DFT results

VTaAs2Br2, nanosheet by optB86b-vdW => density of states within about 0.4 eV of the Fermi level 0.660 states/eV per atom, spin polarisation near the Fermi level -9.21 %, largest spin moment on one atom 0.758 μB
copper indium selenide (CuInSe2) (space group No. 160) by PET-OMat-S (machine-learned potential) => elastic constant C44 14.14 GPa
ordered In0.375Ga0.5Al0.125P (space group No. 6), Ru_Ga center (site 2 of 4), 1 in 8 by GGA-PBE (remark: doubtful: the moment doesn't fit the electron count, so bands are partly filled on this k-mesh) => theoretical gap between filled and empty levels 0.000 eV
2H-MoTe2 by GLLB-SC (remark: doubtful) => hole mass (harmonic mean over directions) 0.713 m_e